First-principles data

AgYS2 (space group C2) was studied in r2SCANh, where its calculated E_g equals 2.2 eV.
MoCoN2 (space group P63/mmc) (lattice parameters set to CdMoN2 values) was studied in hybrid DFT (HSE06), where its maximum site-projected spin moment equals 2.683 μB.
Pd2ScZn2 (space group C2/m) (lattice parameters set to Mg2ScPd2 values) was studied in HSE12, where its density of states N(E) averaged over approximately E_F ± 0.2 eV equals 0.310 states/eV per atom.
Within PET-OMat-S (machine-learned potential), SrZn2InSi (space group I4mm) (remark: without LO-TO splitting) is found to have a highest Γ-point phonon frequency of 272 cm-1.
AlRbPH (space group P63mc) (-3% equibiaxial strain in (0001)) was studied in B3LYP+SOC, where its calculated direct gap E_g,dir equals 3.473 eV, its strain energy equals 14.41 meV per atom and its avg. in-plane stress (+ = tension) equals -3.566 GPa.
Ca8AgPd3 (space group P422) was studied in hybrid DFT (HSE06), where its calculated E_g equals 0.0 eV.
Within r2SCAN+rVV10, AlMoOCl4 (space group C2) (lattice parameters set to MoTlOCl4 values) is found to have an average nearest-neighbor distance ⟨d_NN⟩ of 2.116 Å and an Al-site bond length averaged over the 8 nearest neighbours of 2.880 Å.
Within hybrid DFT (HSE06), Li2BiSbSe4 (space group P2/m) is found to have a ΔE_f of -0.7 eV/atom.
Within r2SCAN+D3(BJ)-ATM, TiYBr2Cl4 (space group P1) is found to have a volume per atom of 29 A^3/atom.
GaInCu2S4 (space group I-42m) was studied in DFT-PBEsol, where its elastic modulus C44 equals 42.98 GPa, its Poisson's ratio ν_H in the Hill approximation equals 0.330, its longitudinal sound velocity v_l (polycrystalline) equals 5.147 km/s, its speed of sound (shear waves, polycrystal) equals 2.591 km/s and its elastic-constant Debye temperature T_D equals 321.6 K.
Within DFT (LDA), V6Al2C (space group Immm) is found to have a calculated E_g of 0.0 eV.
WTa5N6 (space group P-6) was studied in DFT-PBEsol, where its intrinsic resistivity at 300 K equals 44 μΩ-cm.